At the r2SCAN on r2SCAN+rVV10 geometries level, La substituting for Hf at the 180° domain wall on (010) in ferroelectric orthorhombic (Pca2_1) Hf₀.₅Zr₀.₅O₂ (tetragonal pattern maintained, polar layers aligned, layer-by-layer cation ordering along c, -2% biaxial strain orthogonal to the polar axis, defect charge q = -1, located at (0, 0, 0) of the non-polar parent cell, one defect per 53 Å² of wall) (remark: not checked against measurements; uncorrected for its images' field, which can attract the wall) shows an absolute energy difference between the two domains of 0.024 eV.
At the HSE06 on r2SCAN+rVV10 geometries level, strontium substituted for hafnium at the head-to-tail 90° domain wall on the (011) plane of HfO₂ (space group Pca2_1) (twin law (a,b,c) → (a,c,b), defect of charge -2 at (0, 0, 0) in the nonpolar parent-phase cell, 1 defect/74 Å² of wall) (remark: not checked against measurements; the periodic cell distorts the wall's potential step; uncorrected for its images' field, which can attract the wall) shows an absolute energy difference between the two domains of 0.001 eV.